DFT results

Crystal; Space group; System; Functional; Remark; Result
zincblende gallium phosphide; F-43m, cubic; hydrogen–vacancy complex (H_i–V_Ga), charge -1, spin 1/2, about Cs symmetry, nucleus: P with 4 Ga at 2.36 to 2.38 Å, 3.82 Å from the atom with the most spin, mean of 2 alike; DD-PBE0 on HSE06 geometries; the isotropic part lacks core polarization; "isotropic ³¹P hyperfine coupling a 35.8 MHz; axial ³¹P hyperfine coupling b (A∥ = a + 2b) 17.9 MHz"
α-Al2O3(0001) surface without adsorbates; -; band of the antisymmetric N-C stretch of CH3 bonded to N (one mode per cell) at the reacting site after the step SiMe3(NMe2) → SiMe3* + NMe2*, supercell cross-section 1.4 nm²; GGA-PBEsol; "not checked against measurements; other bonds also changed, which the equation doesn't show; the product may have lower forms; rough, from few k-points"; infrared intensity (per cell, summed over both in-plane directions) 16 km/mol
cubic copper; Fm-3m, cubic; cleavage fracture on a (111) plane decorated with Mn_Cu substitutional defects, 6.03 Mn atoms/nm² (1 per 3 primitive surface cells), charge-neutral supercell, cleaved between atomic layers 2.06 Å apart; r²SCAN; -; "largest atomic magnetic moment (at a rigid opening of 2.2 Å) 3.89 μB; largest atomic magnetic moment (rigidly separated, far apart) 3.90 μB"
beta-gallium oxide; -; iridium on the gallium site, charge +2, spin 1, on the Ga site with 6 O at a mean 2.00 Å, about Cs symmetry, nucleus: O with 1 Ir at 1.93 Å and 3 Ga at 1.94 to 2.22 Å, 1.93 Å from the atom with the most spin; DD-PBE0 on HSE06 geometries; -; "isotropic ¹⁷O hyperfine coupling a -3.42 MHz; axial ¹⁷O hyperfine coupling b (A∥ = a + 2b) 5.05 MHz; quadrupole coupling eQVzz/h of ¹⁷O -4.10 MHz; net spin on the atom (in its Voronoi cell) 0.102 electrons"
Sc substituting for one Ti atom in the outermost layer of the Si/Ti-terminated C54-TiSi2(131) surface; -; axes chosen so that a < b < c; RPBE on rescaled rev-vdW-DF2 geometries; the same calculation in rev-vdW-DF2 missed its lab check on pure metals; "substitution energy (Sc taken from solid Sc, Ti returned to solid Ti) -0.40 eV; segregation energy (from the like site 4.6 Å deep, negative if this site is favored) -1.14 eV"
aqueous-phase TS2 for Si-N bond dissociation of the silicon nitride cluster SiH(OH)2-NHSiH3 by HF accompanied by HCl; -; "3 further explicit waters, etchant at 1 mol/L, its parts already together, associative path; at this point: Si-N breaks"; B3LYP-D4/C-PCM; -; "Si-N distance (bond to the leaving group) 3.090 Å; magnitude of the imaginary frequency 89 cm-1"
extra La atom in porous organosilicate dielectric (SiCOH) with 2 CH3 : 3 Si; -; charge state +2, averaged over the lowest-energy site in each cell; r²SCAN; "this method missed its lab check; the glass is a bond-switching model"; distance from La to its nearest atom 2.55 Å
a rearranged form of amorphous HfO2 with F, after replacing 1.7 O per nm² by 2 F each; -; 1.20 nm² cell; r²SCAN+rVV10; "a rebuilt layer, which a real surface needn't reach; one patch of a glass that a learned potential made"; "mean Bader charge before the modification (surface Hf bonded to 1 F of the added atoms) 2.72 e; mean Bader charge after the modification (surface Hf bonded to 1 F of the added atoms) 2.77 e; mean length of the intact back bonds to F, O before the modification (surface Hf bonded to 1 F of the added atoms) 2.118 Å; mean length of the intact back bonds to F, O after the modification (surface Hf bonded to 1 F of the added atoms) 2.179 Å"
amorphous In-Ga oxide (In:Ga = 1:5); -; "O atom (bonded to 1 In and 2 Ga; 2.94 Å from the defect) at an O vacancy (charge 0; the missing O was bonded to 3 Ga; nearest metals Ga at 1.5 Å, Ga at 1.6 Å, Ga at 2.3 Å, In at 3.5 Å and Ga at 3.7 Å)"; r²SCAN; "such values missed their lab check; a learned potential made the glass; the sign means little, as η is near 1"; "quadrupole coupling C_Q of ¹⁷O 5.09 MHz; field-gradient asymmetry η 0.97"
HfZrO4; Pc; W on Hf's site next to interstitial H, polar orthorhombic phase, Hf and Zr in alternate (001) planes, charge +1, spin 1, about C1 symmetry, nucleus: W with 7 O at 2.03 to 2.21 Å and 1 H at 2.41 Å, part of the defect and with the most spin; DD-PBE0 on HSE06 geometries; "transition-metal guests' couplings missed their lab check; much of the isotropic part may be the PAW potential's error; the PAW potential made test molecules' isotropic parts too large; the orbital term is left out, and may be large; the isotropic part lacks core polarization"; isotropic ¹⁸³W hyperfine coupling a -200 MHz
clean (111) surface of platinum; -; band of the antisymmetric Pt-O stretch of O bonded to three Pt (2 modes per cell) at the reacting site after the step RuO4 → RuO3* + O*, supercell cross-section 1.1 nm²; r²SCAN+rVV10; "such values missed their lab check in r2SCAN+rVV10; the product may have lower forms"; harmonic wavenumber (intensity-weighted mean) 408 cm-1
hydroxylated wurtzite ZnO(0001) slab with 5.6 bridging OH per square nanometre; -; etch step *Zn + *OH + HF(g) + HF(g) → *Zn-F + HF(g) + H2O(g) (HF turning OH into H2O, with a second HF as the proton's relay), supercell cross-section 1.08 nm²; rev-vdW-DF2//r²SCAN+rVV10; "not checked against measurements; the polar slab has an unscreened field; the product is barely a minimum"; "reaction energy (from the separated reactants to the adsorbed products, before desorption) -2.28 eV; desorption energy of both gaseous products 1.91 eV"
[Zr(C2O4)(OH)(H2O)4]+ in water; -; "pentagonal bipyramidal, singlet, ligand bound by 2 carboxyl O; ligand, in any protonation state: oxalate"; B3LYP-D4/C-PCM with 12 explicit outer waters; -; "mean bond length from Zr to the ligand's carboxyl O 2.194 Å; mean bond length from Zr to hydroxide 1.965 Å; mean bond length from Zr to water 2.236 Å; number of hydrogen bonds donated to the outer waters 9; number of hydrogen bonds accepted from the outer waters 3"
α-quartz silica; -; hafnium–fluorine complex (Hf_Si–F_O), charge 0, spin 1/2, about C1 symmetry, nucleus: Hf with 3 O at 1.91 to 1.92 Å and 1 F at 1.99 Å, part of the defect, 2.94 Å from the atom with the most spin; HSE; "this charge is never the stable one; the isotropic part lacks core polarization"; "principal ¹⁷⁷Hf hyperfine value (smallest in size) 140 MHz; principal ¹⁷⁷Hf hyperfine value (middle in size) 142 MHz; principal ¹⁷⁷Hf hyperfine value (largest in size) 191 MHz"
solid Os(C20H28) (C20H28 has SMILES CC(C)(C)C([c-]1cccc1)C([c-]1cccc1)C(C)(C)C); -; molecular crystal, space group Pbca, 8 formula units per primitive cell, hypothetical packing copied from the Ru analogue; rev-vdW-DF2; -; "mean Os-C bond length 2.181 Å; shortest intermolecular H-H contact 2.14 Å; shortest intermolecular C-H contact 2.78 Å; shortest intermolecular C-C contact 3.62 Å; shortest intermolecular Os-C contact 3.95 Å"
anatase TiO2; I41/amd; Al on Ti's site next to N on O's site, charge +1, spin 1/2, about Cs symmetry, nucleus: O with 1 Al at 1.89 Å and 2 Ti at 1.90 to 1.96 Å, 2.66 Å from the atom with the most spin, mean of 2 alike; DD-PBE0 on HSE06 geometries; -; "isotropic ¹⁷O hyperfine coupling a -10.1 MHz; axial ¹⁷O hyperfine coupling b (A∥ = a + 2b) -2.04 MHz; quadrupole coupling eQVzz/h of ¹⁷O -1.06 MHz; net spin on the atom (in its Voronoi cell) 0.013 electrons"
vacuum-separated HfO2 (001) slab containing 6 cation layers and constructed from the monoclinic structure (space group P21/c); -; 2×1 cell, bare faces, 1 aluminum in place of hafnium and 1 fluorine in place of oxygen per 53 Å² cell, dopants in the second cation layer; r²SCAN on r²SCAN+rVV10 geometries; not checked against measurements; "solution energy (taking up corundum and HF and giving off monoclinic HfO2 and H2O) -0.106 eV per Al; change on doping in the vacuum-level step (face near the dopants minus far face) 0.02 eV"
(111) surface of TiN with a full NH overlayer where the next nitrogen layer would lie; -; "I atom (no bond to the surface; accepting 3 H bonds from N; one of 2 alike) of reacted SiH2I2 (split into SiH2 (on N) and 2 × I (with no bond to the surface)), surface concentration Γ = 1.08 nm⁻²"; r²SCAN+rVV10; "an idealized termination; other products may be lower"; "shortest hydrogen-bond length from H to its acceptor (accepted from N) 2.36 Å; height above the adsorbate-free surface's top heavy atom 3.0 Å"
dissociation of adsorbed Hf(N(CH3)2)3 into adsorbed Hf(N(CH3)2)2 and N(CH3)2 on Hf/N-terminated HfN(100); -; -; rev-vdW-DF2; this method puts whole depositions too far uphill; reaction energy (each species adsorbed separately) 0.11 eV
Sb at the coincidence boundary between Mo (110) and Ru (0001); -; one solute per 1.05 nm² of interface, lattice-matched at 15:16 surface cells with a 24.7° twist, mismatch strain of 3% and 0.9% taken up by Ru; RPBE; "the same calculation in r2SCAN missed its lab check; an idealized interface, with no sites tried inside the Ru"; Rice-Wang change in the work of separation per solute atom (negative if embrittling) (solute on the Ru fracture surface) -2.02 eV
single Rh adatom at a close-packed step of V(110); -; -; transition-state theory on RPBE with PBEsol's prefactor; "the same calculation in r2SCAN+rVV10 missed its lab check on barriers; the adatom is metastable, as it's lower once it enters or rearranges the surface"; "rate per path of descending the step by a hop (25 °C) 1.4e-11 s⁻¹; rate per path of descending the step by a hop (100 °C) 6.3e-07 s⁻¹; rate per path of descending the step by a hop (250 °C) 0.12 s⁻¹; rate per path of descending the step by a hop (400 °C) 110 s⁻¹"
fluorite ceria; -; potassium in an interstitial position; r²SCAN with HSE06 band edges + a polaron self-interaction correction; "r2SCAN misplaces the host's 4f levels; a lower state may be missing; the host's gap may be too narrow"; "transition level above valence band (+1/0) 3.20 eV; transition level below conduction band (+1/0) 0.42 eV"
cubic cobalt monosilicide; P2_13, cubic; freestanding 1.75-nm-thick (100)-oriented thin film, 32 atomic layers, Co/Si termination on both surfaces, each cut 0.87 Å above the next Co/Si layer, ordered N adlayer on the top surface at 5.2 atoms/nm², T = 300 K, transport along the higher-conductance in-plane <100> direction, projected onto atomic spheres; r²SCAN; "magnetic here, unlike the bulk, perhaps spuriously; functionals differ widely on its moments"; "share of the ballistic conductance (layer 6 from the top, Si) 0.3 %; share of the ballistic conductance (layer 7 from the top, Si) 0.4 %; share of the ballistic conductance (layer 8 from the top, Co) 7.0 %; share of the ballistic conductance (layer 9 from the top, Co) 6.1 %; share of the ballistic conductance (layer 10 from the top, Si) 0.2 %; share of the ballistic conductance (layer 11 from the top, Si) 0.2 %"
a Si vacancy near the interface of SiO2 on the polar faces of 4H-SiC (model 3); -; 3.2 Å into the 4H-SiC from interface 1, the Si face, (0001), of 4H-SiC against SiO2, at a site bonded to 4 C; HISS; "one site in one model; the defect moves or rebonds away from this site; a broken-symmetry spin state; the same calculation in HSE06 missed its lab check"; "effective correlation energy U (charge +1) 0.82 eV; effective correlation energy U (charge 0) -0.30 eV; effective correlation energy U (charge -1) 0.67 eV"
monoclinic arsenic triselenide; C2/m, monoclinic; erbium on the arsenic site, at the 4i position with 6 Se nearest neighbours at 2.68 Å on average; r²SCAN+rVV10; -; "distance from the Er atom to its nearest neighbour, Se (charge 0) 2.78 Å; displacement of the Er atom from the lattice site (charge 0) 0.18 Å"
the gas-phase ligand exchange SiH2(OCH3)2 + AlH3 → SiH3OCH3 + AlH2(CH3O); -; -; PW6B95-D3(BJ)//ωB97X-D3(BJ); "not checked against measurements; the saddle lies below the separated products"; activation enthalpy at 298 K (from separated reactants, singlet path) -59.5 kJ/mol
diamond cubic silicon; -; rhodium in an interstitial position, charge +1, spin 1, about Td symmetry, nucleus: Si with 4 Si at 2.35 Å, 4.75 Å from the atom with the most spin, mean of 4 alike; PBEsol on HSE06 geometries; "not a gapped ground state in this method; the isotropic part lacks core polarization"; "isotropic ²⁹Si hyperfine coupling a 0.69 MHz; axial ²⁹Si hyperfine coupling b (A∥ = a + 2b) -0.02 MHz"
unsupported (001) nanosheet comprising 6 cationic layers of antipolar Pbca-ZrO2; -; indexed on a 10.1 × 5.3 × 5.1 Å cell, bare, doped with 2 N for O and 1 O vacancy per 53 Å² cell, dopants in the second cation layer; LDA on r²SCAN+rVV10 geometries; "the same calculation in r2SCAN+rVV10 missed its lab check; includes a lasting rearrangement of the host; includes a move of the O vacancy to the surface; the doped film is only metastable with the dopants in the middle; includes a rearrangement of a face with the dopants in the middle"; segregation energy from the film's middle (negative if favorable) -0.481 eV per N
bare Pd(111); -; ordered monolayer of the phosphonic acid C6H7O3P (R-PO(OH)2 → RPO3H* + ½ H2, R = phenyl), 4.36 molecules per nm², 2 per cell; optB88-vdW on rev-vdW-DF2 geometries; "not checked against measurements; r2SCAN+rVV10's magnetism here may be an artefact; noisy by about 0.05 eV"; work function of the uncoated surface 5.57 eV
cubic germanium; Fd-3m, cubic; substitutional C on the Ge site at the 90° Shockley partial dislocation, Burgers vector 1/6⟨112⟩, line along ⟨110⟩, glide plane (111), core structure: glide set, with the single-period reconstruction, one defect per 16.1 Å of line; r²SCAN; this method missed its lab check in Si; binding energy to the dislocation (positive if they attract, charge 0) 0.82 eV
monolayer boron phosphide on a polar monolayer of α-In2Se3-type Ga2Se3; -; 2×2 on √3×√3 cells, rotated by 30°, the polar layer strained to fit, as the polar layer's dipole switches from away from boron phosphide to toward it; r²SCAN+rVV10; not checked against measurements; "change in energy 0.73 meV/Å²; change in the electrostatic potential step (vacuum above minus below) 2.536 V; change in the valence band offset (boron phosphide's edge minus the polar layer's) -1.185 eV; change in the conduction band offset (boron phosphide's edge minus the polar layer's) -1.706 eV; change in the mean electrostatic potential at boron phosphide's atoms relative to the polar layer's 1.199 V"
gas-phase dissociative ionization e⁻ + RuH(hfac)(CO)2 → Ru(hfac)(CO)2⁺ + H + 2 e⁻; -; hfac: hexafluoroacetylacetonato; PBE0-D3(BJ)//ωB97X-D3(BJ); not checked against measurements; thermochemical threshold energy at 0 K 11.18 eV